Calculated properties

When Sc_Al-Si_Al in wurtzite aluminium nitride (charge 0, spin 1/2, about C1 symmetry, nucleus: Al with 4 N at 1.86 to 1.91 Å, 5.29 Å from the atom with the most spin) is calculated with HSE06 (remark: the isotropic part lacks core polarization), the isotropic hyperfine parameter a for ²⁷Al is 31.1 MHz and the axial part b of the aluminum-27 hyperfine interaction (A∥ = A_iso + 2b) is 1.52 MHz.
When N_O-V_Al in theta-aluminum(III) oxide (charge -1, spin 1/2, on the Al site with 4 O at a mean 1.77 Å and the O site with 3 Al at a mean 1.79 Å, about C1 symmetry, nucleus: Al with 3 O at 1.74 to 1.78 Å and 1 N at 1.89 Å, 1.89 Å from the atom with the most spin) is calculated with HSE06 (remark: this charge is never the stable one; the isotropic part lacks core polarization), the isotropic hyperfine parameter a for ²⁷Al is -15.8 MHz and the axial part b of the aluminum-27 hyperfine interaction (A∥ = A_iso + 2b) is 2.28 MHz.